DFT results

Formula & Symmetry & Theory & Remark & Energy of mixing from ThP2 and YP2 in the Pnma structure [meV/atom] \\
\hline
YTh3P8 & Pm, monoclinic & PET-OMat-S (machine-learned potential) & doubtful: the cell and its end members may not have kept one structure & 14.17 \\
YThP4 & Pmn21, orthorhombic & PET-OMat-S (machine-learned potential) & doubtful: the cell and its end members may not have kept one structure & 26.06 \\